First-principles data

Task: estimate the ωB97M-V//r2SCAN+rVV10 result for the reaction C2H3O2* + H2O → AcOH + OH* at a full inhibitor layer of acetic acid (bound by AcOH + NH2* → C2H3O2* + NH3; 4.3 per nm²) on a-Si3N4 with 4.3 NH2/nm² and 4.3 NH/nm² (lateral cell area: 1.16 nm²) (remark: r2SCAN+rVV10 missed its lab check on layers' densities and losses; its edge-sharing tetrahedra may be unusually reactive; one patch of a glass that a learned potential made; the slab has a lower form).
Answer: E(adsorbed products) − E(separated reactants) -0.84 eV, energy of the separated products relative to the separated reactants 0.03 eV and desorption energy E_des of the gas-phase product 0.86 eV